Calculated properties

RbMo3Se3 (P63/m), (10-10) surface, 8.0 Å film by r2SCAN+D3(BJ) -> surface energy σ 0.33 J m-2
CaMg5Ag2 (Immm), (010) surface, 13.0 Å film by DFT-HSE06 (remark: doubtful: it includes the strain energy of another functional's geometry) -> surface energy σ 0.74 J m-2
HfVAu4 (P4/mmm, No. 123), (101)-oriented surface, slab thickness = 6.4 Å by DFT-PBEsol -> surface energy σ 1.83 J m-2
FrGaP (Immm, No. 71), (100)-oriented surface, slab thickness = 5.8 Å by DFT-r2SCAN -> surface energy σ 0.63 J m-2
Mg3Si2 (P4_32_12, No. 96), (100)-oriented surface, slab thickness = 10.4 Å by DFT-r2SCAN -> surface energy σ 0.72 J m-2
Lu2Zr2O7 (C2/m, No. 12), (010)-oriented surface, slab thickness = 9.2 Å by r2SCAN+D3(BJ)-ATM -> surface energy σ 1.47 J m-2
MgHgZnS3 (Imm2, No. 44), (010)-oriented surface, slab thickness = 8.0 Å by SG4 (remark: doubtful: it includes the strain energy of another functional's geometry) -> surface energy σ 0.38 J m-2
MgY2Te4 (C2/m, No. 12), (110)-oriented surface, slab thickness = 12.2 Å by optB86b-vdW (remark: doubtful: it includes the strain energy of another functional's geometry) -> surface energy σ 0.66 J m-2
VNbO4 (Pbcn, No. 60), (010)-oriented surface, slab thickness = 5.7 Å by PET-OMat-S (machine-learned potential) -> surface energy σ 0.84 J m-2
Y2BiTe (R-3m), (11-20) surface, 6.6 Å film by AM05 (remark: doubtful: it includes the strain energy of another functional's geometry) -> surface energy σ 0.93 J m-2
Fr3Bi (Fm-3m), (110) surface, 9.9 Å film by r2SCAN+SOC (remark: doubtful: it includes the strain energy of another functional's geometry) -> surface energy σ 0.19 J m-2
Ti2NbSb (P4/mmm), (110) surface, 4.9 Å film by DFT-r2SCAN -> surface energy σ 1.36 J m-2